Relaxed structures from a DFT study of interstitial Na at the Zn core of the 30° Shockley partial in ZnTe (F-43m)

They can include metastable forms and reference structures, such as a clean host or a free molecule. Learned potentials proposed many of the starting structures, and made any amorphous part.

The defect in the dipole's cell (NaTe288Zn288, net moment 1 μB), relaxed in r2SCAN:
577
Lattice="23.1802 -21.2111 1.0321 21.8721 21.2111 -1.1864 0 0 17.2967" pbc="T T T"
Te 11.877 10.107 -0.566
Zn 29.392 11.076 -0.528
Te 29.391 13.697 -0.491
Te 16.929 6.584 -0.389
Te 24.456 6.621 -0.353
Zn 19.423 7.47 -0.352
Zn 26.931 7.529 -0.419
Te 19.411 10.125 -0.38
Te 26.909 10.163 -0.433
Zn 14.384 10.982 -0.447
Zn 21.908 11.017 -0.377
Te 14.414 13.657 -0.436
Te 21.921 13.665 -0.35
Zn 16.93 14.528 -0.358
Zn 24.422 14.567 -0.384
Zn 24.517 3.98 -0.274
Te 24.459 17.209 -0.308
Zn 19.506 18.091 -0.255
Te 27.189 -0.452 -0.068
Zn 22.229 0.44 -0.076
Zn 14.735 0.342 0
Zn 19.896 -3.095 0.107
Zn 27.393 -3.097 0.118
Te 17.426 -3.982 0.171
Te 32.605 -3.887 0.267
Te 15.009 -7.511 0.354
Zn 32.569 -6.598 0.371
Zn 12.473 -3.078 0.354
Zn 10.017 -6.625 0.59
Te 10.001 -4.021 0.643
Zn 35.201 -3.123 0.6
Zn 33.14 0.768 0.602
Te 40.163 -4.023 0.761
Zn 5.092 -3.089 0.811
Te 42.833 -0.462 0.912
Te 5.181 -0.442 0.932
Te 35.499 -0.43 0.933
Zn 2.737 0.458 1.033
Zn 40.382 0.46 0.969
Te 40.552 3.1 1.184
Zn 5.519 3.97 1.28
Zn 35.654 4.076 1.312
Te 35.675 6.692 1.398
Te 33.177 3.226 1.543
Zn 8.107 7.458 1.486
Te 10.688 2.971 1.568
Zn 30.651 7.601 1.616
Te 30.648 10.216 1.625
Zn 13.171 3.894 1.721
Te 13.152 6.57 1.675
Te 28.194 6.649 1.738
Te 15.649 10.116 1.724
Zn 25.656 11.043 1.737
Zn 28.155 14.586 1.687
Zn 28.237 4.015 1.788
Te 20.7 6.607 1.819
Zn 15.652 7.448 1.759
Zn 23.187 7.498 1.805
Te 23.165 10.143 1.783
Zn 18.152 10.996 1.779
Te 18.175 13.654 1.803
Te 25.66 13.681 1.767
Zn 20.681 14.546 1.818
Te 18.285 3.071 1.879
Te 25.787 3.092 1.897
Zn 20.764 3.958 1.9
Te 20.73 17.197 1.895
Zn 23.24 18.106 1.868
Te 31.02 -0.383 1.982
Zn 11.171 0.298 1.982
Te 23.495 -0.452 2.106
Zn 18.498 0.429 2.097
Zn 25.95 0.456 2.083
Te 16.052 -0.472 2.169
Te 26.154 -18.104 2.287
Zn 21.188 -17.21 2.315
Te 21.169 -3.98 2.279
Te 28.666 -3.992 2.323
Zn 16.166 -3.106 2.338
Zn 23.648 -3.096 2.264
Zn 31.096 -3.085 2.27
Te 21.252 -14.566 2.392
Te 28.754 -14.578 2.407
Zn 23.76 -13.684 2.375
Te 23.774 -11.032 2.398
Zn 26.279 -10.165 2.418
Zn 18.78 -10.141 2.434
Te 18.75 -7.504 2.412
Te 26.263 -7.507 2.381
Zn 28.769 -6.663 2.428
Zn 21.236 -6.623 2.365
Zn 16.3 -13.652 2.475
Te 31.3 -11.072 2.508
Te 16.288 -11.024 2.512
Zn 13.756 -6.643 2.531
Te 13.716 -4.028 2.484
Zn 33.809 -10.21 2.611
Te 33.825 -7.517 2.552
Zn 11.28 -10.138 2.68
Te 11.267 -7.522 2.724
Zn 36.34 -6.683 2.752
Te 36.384 -3.993 2.84
Zn 8.807 -3.099 2.848
Te 6.304 -3.997 2.949
Zn 38.938 -3.122 2.928
Na 33.649 -1.518 3.022
Te 8.86 -0.476 3.085
Te 39.12 -0.464 3.123
Zn 6.439 0.479 3.088
Zn 44.081 0.455 3.088
Te 1.482 -0.45 3.182
Zn 36.702 0.525 3.178
Te 6.776 3.108 3.447
Zn 39.35 4.018 3.36
Te 36.84 3.138 3.468
Zn 9.367 3.914 3.642
Zn 34.428 7.573 3.579
Zn 31.909 4.087 3.723
Te 9.352 6.587 3.673
Te 31.933 6.703 3.74
Zn 11.873 7.43 3.819
Te 11.881 10.117 3.765
Zn 29.39 11.08 3.799
Te 29.39 13.7 3.836
Te 14.507 3.048 3.938
Te 16.932 6.594 3.939
Zn 26.93 7.527 3.902
Te 19.411 10.129 3.946
Te 26.909 10.161 3.89
Zn 14.388 10.984 3.877
Zn 21.909 11.019 3.948
Te 14.416 13.658 3.888
Zn 24.422 14.568 3.94
Te 29.497 3.121 3.963
Zn 16.993 3.937 4.022
Zn 24.517 3.983 4.047
Te 24.454 6.622 3.97
Zn 19.427 7.476 3.975
Te 21.921 13.667 3.974
Zn 16.932 14.529 3.967
Te 24.459 17.21 4.014
Te 22.05 3.081 4.077
Zn 19.509 18.091 4.069
Te 27.264 -0.447 4.244
Zn 29.708 0.503 4.153
Te 12.355 -0.499 4.311
Te 19.774 -0.456 4.272
Zn 14.788 0.421 4.319
Zn 22.231 0.441 4.251
Te 24.932 -3.974 4.444
Zn 19.902 -3.097 4.433
Te 22.405 -18.108 4.469
Zn 24.927 -17.216 4.457
Te 24.998 -14.564 4.535
Te 22.502 -7.501 4.531
Zn 24.996 -6.628 4.534
Te 17.435 -3.992 4.499
Zn 27.416 -3.09 4.483
Te 17.52 -14.558 4.626
Zn 20.022 -13.672 4.562
Zn 27.519 -13.7 4.572
Te 20.026 -11.029 4.591
Te 27.537 -11.037 4.587
Zn 22.524 -10.149 4.56
Te 30.051 -7.508 4.614
Zn 17.491 -6.626 4.578
Te 32.553 -3.941 4.599
Zn 12.456 -3.107 4.636
Zn 30.054 -10.192 4.666
Zn 15.036 -10.149 4.687
Te 15.012 -7.526 4.682
Zn 32.565 -6.667 4.693
Te 12.538 -11.019 4.82
Zn 10.021 -6.642 4.909
Te 10.002 -4.031 4.981
Te 40.166 -4.021 5.082
Zn 35.151 -3.242 5.084
Zn 5.093 -3.09 5.13
Te 42.826 -0.462 5.241
Te 5.186 -0.443 5.241
Te 35.41 -0.473 5.346
Zn 40.376 0.461 5.302
Zn 10.045 0.298 5.407
Zn 2.741 0.459 5.352
Te 40.549 3.102 5.51
Zn 5.534 3.965 5.621
Zn 35.692 4.107 5.659
Te 35.678 6.713 5.73
Te 10.586 2.963 5.81
Zn 8.116 7.439 5.846
Zn 33.207 0.748 5.908
Te 33.186 3.296 5.912
Zn 30.665 7.575 5.915
Te 30.655 10.196 5.937
Te 13.127 6.518 6.001
Te 15.639 10.1 6.05
Zn 28.146 14.58 6.015
Zn 13.134 3.811 6.055
Zn 28.234 4.017 6.123
Te 20.702 6.607 6.143
Te 28.198 6.647 6.058
Zn 15.626 7.426 6.085
Zn 23.187 7.497 6.13
Te 23.163 10.14 6.107
Zn 18.143 10.988 6.104
Zn 25.653 11.038 6.06
Te 18.171 13.649 6.129
Te 25.654 13.674 6.091
Zn 20.679 14.544 6.143
Te 18.293 3.07 6.206
Te 25.787 3.088 6.217
Zn 20.77 3.959 6.224
Te 20.73 17.196 6.22
Zn 23.242 18.106 6.193
Te 23.513 -0.45 6.422
Te 30.984 -0.434 6.387
Zn 18.501 0.427 6.413
Zn 25.976 0.452 6.386
Te 16.055 -0.466 6.484
Te 26.163 -18.104 6.612
Zn 21.187 -17.208 6.64
Te 21.174 -3.977 6.605
Zn 16.153 -3.105 6.648
Zn 23.653 -3.095 6.591
Te 21.251 -14.564 6.716
Te 28.759 -14.583 6.739
Zn 23.759 -13.68 6.699
Te 23.776 -11.028 6.722
Zn 26.281 -10.157 6.742
Te 18.753 -7.502 6.739
Te 26.271 -7.497 6.705
Zn 21.24 -6.62 6.69
Te 28.735 -3.965 6.658
Zn 31.238 -3.102 6.723
Zn 16.311 -13.645 6.804
Te 31.302 -11.085 6.846
Te 16.291 -11.02 6.84
Zn 18.784 -10.138 6.759
Zn 13.752 -6.63 6.844
Zn 28.773 -6.635 6.76
Te 13.7 -4.014 6.799
Zn 33.804 -10.206 6.942
Te 33.82 -7.517 6.892
Zn 11.281 -10.14 7
Te 11.267 -7.524 7.05
Zn 36.347 -6.712 7.089
Te 36.419 -4.034 7.214
Zn 8.768 -3.063 7.152
Te 6.287 -4.009 7.273
Zn 38.954 -3.13 7.255
Te 39.104 -0.467 7.448
Zn 6.48 0.391 7.408
Zn 44.08 0.454 7.415
Te 8.873 -0.51 7.545
Te 1.486 -0.45 7.505
Zn 36.704 0.539 7.582
Zn 39.363 4.022 7.693
Te 6.763 3.055 7.783
Te 36.848 3.151 7.809
Zn 34.428 7.583 7.916
Zn 9.354 3.782 7.987
Te 9.362 6.505 8.015
Zn 31.888 4.134 8.099
Te 31.925 6.735 8.075
Zn 11.861 7.418 8.137
Te 11.876 10.106 8.088
Zn 29.395 11.066 8.115
Zn 26.932 7.527 8.225
Te 26.91 10.16 8.212
Zn 14.385 10.974 8.206
Te 14.415 13.647 8.227
Te 29.392 13.689 8.155
Te 14.492 3.009 8.266
Te 29.491 3.123 8.295
Zn 16.967 3.923 8.336
Te 16.928 6.584 8.259
Te 24.456 6.62 8.292
Zn 19.422 7.47 8.296
Te 19.41 10.124 8.268
Zn 21.907 11.016 8.271
Te 21.922 13.664 8.297
Zn 16.928 14.528 8.292
Zn 24.422 14.566 8.264
Te 24.462 17.208 8.338
Te 22.051 3.08 8.4
Zn 24.518 3.979 8.371
Zn 19.509 18.091 8.394
Te 12.337 -0.552 8.504
Zn 29.669 0.504 8.533
Te 19.77 -0.453 8.593
Te 27.24 -0.453 8.572
Zn 14.733 0.341 8.648
Zn 22.233 0.439 8.565
Te 22.403 -18.109 8.792
Zn 24.926 -17.216 8.777
Te 17.426 -3.983 8.818
Te 24.94 -3.976 8.767
Zn 19.897 -3.095 8.755
Zn 27.429 -3.102 8.797
Te 24.995 -14.563 8.857
Zn 20.025 -13.67 8.889
Zn 27.513 -13.693 8.893
Te 20.028 -11.028 8.916
Te 27.536 -11.03 8.91
Zn 22.526 -10.149 8.885
Te 22.504 -7.501 8.855
Te 30.055 -7.495 8.937
Zn 17.488 -6.618 8.902
Zn 24.998 -6.628 8.859
Te 32.579 -3.915 8.93
Te 17.523 -14.556 8.955
Zn 30.051 -10.172 8.985
Zn 15.037 -10.138 9.012
Te 15.008 -7.514 9.001
Zn 32.56 -6.612 9.029
Zn 12.472 -3.08 9.001
Te 12.539 -11.01 9.145
Zn 10.017 -6.629 9.236
Te 10 -4.025 9.29
Zn 35.109 -3.136 9.344
Te 40.168 -4.021 9.414
Zn 5.093 -3.088 9.459
Te 42.814 -0.461 9.564
Te 5.183 -0.441 9.579
Zn 40.355 0.454 9.64
Te 35.353 -0.452 9.651
Zn 2.741 0.459 9.679
Te 40.549 3.097 9.841
Zn 5.52 3.971 9.928
Zn 35.684 4.107 10.008
Te 35.674 6.715 10.061
Zn 8.108 7.46 10.135
Zn 33.158 0.744 10.227
Te 10.689 2.97 10.216
Te 33.175 3.298 10.248
Te 13.152 6.569 10.324
Zn 30.658 7.585 10.259
Te 30.652 10.203 10.266
Zn 28.155 14.585 10.33
Zn 13.171 3.894 10.37
Te 28.194 6.651 10.383
Zn 15.653 7.445 10.409
Te 15.652 10.11 10.375
Te 23.165 10.142 10.43
Zn 18.153 10.994 10.427
Zn 25.655 11.042 10.382
Te 18.178 13.651 10.45
Te 25.66 13.68 10.414
Te 18.285 3.071 10.525
Te 25.782 3.088 10.541
Zn 20.765 3.958 10.546
Zn 28.227 4.022 10.455
Te 20.7 6.606 10.466
Zn 23.187 7.497 10.452
Zn 20.683 14.544 10.466
Te 20.737 17.194 10.54
Zn 23.244 18.105 10.515
Zn 11.172 0.297 10.631
Te 23.498 -0.453 10.743
Te 30.953 -0.445 10.719
Zn 18.498 0.429 10.741
Zn 25.956 0.451 10.713
Te 16.051 -0.472 10.815
Te 26.156 -18.103 10.934
Te 21.172 -3.978 10.925
Zn 23.652 -3.097 10.91
Zn 21.187 -17.209 10.966
Te 21.251 -14.565 11.042
Zn 23.76 -13.682 11.025
Te 23.776 -11.03 11.047
Te 26.27 -7.5 11.031
Zn 21.238 -6.621 11.012
Te 28.731 -3.97 10.985
Zn 16.165 -3.106 10.985
Zn 31.237 -3.115 11.045
Te 28.755 -14.578 11.055
Zn 16.306 -13.643 11.132
Zn 26.281 -10.158 11.068
Zn 18.783 -10.138 11.083
Te 18.751 -7.502 11.06
Zn 28.772 -6.638 11.086
Te 13.714 -4.03 11.131
Te 31.301 -11.071 11.157
Te 16.289 -11.018 11.163
Te 33.821 -7.509 11.213
Zn 13.755 -6.645 11.179
Zn 33.807 -10.198 11.263
Zn 11.28 -10.141 11.328
Te 11.266 -7.525 11.371
Zn 36.337 -6.666 11.409
Te 36.386 -3.99 11.5
Zn 8.807 -3.101 11.495
Te 6.304 -3.998 11.595
Zn 38.924 -3.121 11.575
Te 8.861 -0.477 11.732
Zn 6.441 0.48 11.735
Zn 44.088 0.456 11.726
Te 1.487 -0.451 11.825
Te 39.063 -0.459 11.778
Zn 36.62 0.51 11.88
Zn 39.342 4.017 12.016
Te 6.778 3.108 12.095
Te 36.835 3.135 12.144
Zn 34.421 7.584 12.249
Zn 9.368 3.915 12.29
Te 9.353 6.588 12.321
Zn 31.891 4.113 12.449
Te 31.923 6.725 12.406
Te 11.88 10.12 12.414
Zn 29.389 11.081 12.438
Zn 11.873 7.434 12.467
Te 26.909 10.163 12.536
Zn 14.388 10.983 12.526
Te 14.419 13.653 12.534
Te 29.39 13.701 12.479
Te 14.509 3.048 12.587
Te 29.48 3.131 12.621
Te 16.934 6.592 12.589
Te 24.453 6.621 12.616
Zn 19.428 7.475 12.623
Zn 26.928 7.529 12.552
Te 19.413 10.128 12.594
Zn 21.91 11.018 12.596
Te 21.923 13.666 12.622
Zn 16.933 14.529 12.612
Zn 24.423 14.567 12.588
Te 22.049 3.081 12.723
Zn 16.995 3.936 12.671
Zn 24.517 3.981 12.697
Te 24.46 17.209 12.662
Zn 19.515 18.09 12.711
Zn 29.65 0.515 12.834
Te 19.772 -0.456 12.915
Te 27.219 -0.452 12.895
Zn 22.229 0.441 12.889
Te 12.356 -0.498 12.959
Zn 14.789 0.421 12.967
Te 22.41 -18.108 13.115
Zn 24.93 -17.214 13.104
Te 17.433 -3.991 13.146
Te 24.932 -3.977 13.089
Zn 19.9 -3.097 13.077
Zn 27.42 -3.1 13.115
Te 25 -14.562 13.182
Zn 20.02 -13.672 13.213
Zn 27.521 -13.697 13.22
Te 20.025 -11.03 13.239
Te 27.54 -11.034 13.235
Zn 22.523 -10.15 13.208
Te 22.5 -7.502 13.179
Zn 17.491 -6.624 13.226
Zn 24.993 -6.629 13.181
Te 17.518 -14.559 13.279
Zn 30.057 -10.182 13.312
Zn 15.036 -10.145 13.339
Te 15.012 -7.523 13.331
Te 30.059 -7.501 13.262
Zn 32.562 -6.598 13.346
Te 32.585 -3.905 13.256
Zn 12.456 -3.106 13.284
Te 12.536 -11.01 13.473
Zn 10.021 -6.642 13.556
Te 10.002 -4.031 13.629
Te 40.176 -4.024 13.717
Zn 35.12 -3.063 13.651
Zn 5.094 -3.091 13.777
Te 42.84 -0.464 13.874
Te 5.189 -0.444 13.888
Zn 40.39 0.454 13.921
Te 35.251 -0.399 13.994
Zn 2.744 0.46 13.997
Zn 10.045 0.298 14.055
Te 40.556 3.097 14.153
Zn 5.535 3.967 14.269
Zn 35.648 4.1 14.336
Te 35.672 6.712 14.387
Te 10.587 2.963 14.458
Zn 8.117 7.443 14.493
Te 33.161 3.278 14.59
Te 13.128 6.518 14.648
Zn 30.649 7.605 14.57
Te 30.648 10.22 14.585
Zn 13.135 3.811 14.703
Te 28.192 6.654 14.708
Zn 15.627 7.426 14.735
Te 15.641 10.1 14.698
Zn 25.654 11.039 14.709
Te 25.654 13.675 14.739
Zn 28.147 14.58 14.661
Zn 28.232 4.022 14.792
Te 20.704 6.606 14.792
Zn 23.189 7.496 14.779
Te 23.165 10.14 14.755
Zn 18.145 10.988 14.752
Te 18.172 13.65 14.775
Zn 20.679 14.545 14.791
Zn 23.242 18.105 14.841
Te 18.294 3.07 14.856
Te 25.782 3.092 14.868
Zn 20.771 3.958 14.874
Te 20.73 17.196 14.868
Te 30.89 -0.451 15.01
Zn 25.945 0.454 15.036
Te 16.057 -0.465 15.132
Te 23.489 -0.453 15.07
Zn 18.504 0.427 15.061
Zn 23.642 -3.097 15.23
Te 26.165 -18.104 15.259
Zn 21.188 -17.209 15.285
Zn 23.759 -13.682 15.347
Zn 21.236 -6.623 15.337
Te 21.166 -3.98 15.25
Te 28.719 -3.978 15.305
Zn 16.154 -3.104 15.296
Zn 31.213 -3.092 15.343
Zn 33.185 0.75 15.256
Te 21.252 -14.565 15.364
Te 28.76 -14.581 15.387
Te 23.774 -11.031 15.37
Zn 26.279 -10.161 15.389
Zn 18.782 -10.139 15.408
Te 18.75 -7.503 15.387
Te 26.265 -7.504 15.353
Zn 28.765 -6.641 15.4
Te 13.701 -4.011 15.448
Zn 16.301 -13.647 15.456
Te 31.304 -11.081 15.492
Te 16.289 -11.021 15.489
Te 33.822 -7.504 15.533
Zn 13.753 -6.626 15.494
Zn 33.804 -10.193 15.588
Zn 11.279 -10.132 15.653
Te 11.267 -7.516 15.7
Zn 36.345 -6.687 15.719
Te 36.424 -4.013 15.768
Zn 8.768 -3.062 15.8
Te 6.287 -4.008 15.921
Zn 38.959 -3.131 15.886
Zn 36.75 0.481 16.019
Te 1.492 -0.45 16.149
Te 39.163 -0.477 16.073
Zn 6.479 0.39 16.057
Zn 44.086 0.453 16.053
Te 8.872 -0.509 16.193
Zn 39.349 4.013 16.329
Te 6.762 3.055 16.432
Te 36.858 3.106 16.436
Zn 9.354 3.782 16.635
Zn 34.422 7.594 16.565
Zn 31.922 4.198 16.747
Te 9.362 6.506 16.663
Te 31.91 6.788 16.726
Zn 11.862 7.418 16.784
Te 14.492 3.009 16.914
Te 29.513 3.133 16.939
Zn 16.968 3.924 16.986
Zn 29.607 0.494 17.108
Te 22.05 3.08 17.052
Te 12.338 -0.55 17.153
Te 19.768 -0.453 17.246
Te 22.406 -18.109 17.438
Zn 24.927 -17.216 17.424
Te 24.915 -3.983 17.41
Te 24.997 -14.563 17.505
Zn 20.022 -13.675 17.535
Zn 27.515 -13.692 17.541
Zn 22.522 -10.153 17.532
Te 22.497 -7.506 17.503
Zn 24.991 -6.635 17.503
Te 17.522 -14.563 17.599
Te 20.025 -11.033 17.563
Te 27.54 -11.029 17.558
Zn 30.055 -10.169 17.63
Te 30.063 -7.489 17.579
Zn 17.489 -6.616 17.551
Zn 15.038 -10.134 17.66
Te 12.541 -11 17.796
